First-principles data

Within PBE, ZnCdGe2O6 in R3 is found to have a total (electronic + ionic) dielectric constant of 19.

Within PBEsol, SnTiGeSiO8 in P1 is found to have a total (electronic + ionic) dielectric constant of 6.

Cu4IBr3 in P-43m was studied in PBEsol (remark: doubtful: differences from other cells or methods may come from unequal k-meshes, smearings or other settings), where its total (electronic + ionic) dielectric constant equals 10.

ZnTe in F-43m was studied in PBE (remark: doubtful), where its total (electronic + ionic) dielectric constant equals 12. In experiments on it, the static permittivity is 10.1 (zincblende, single crystal, clamped).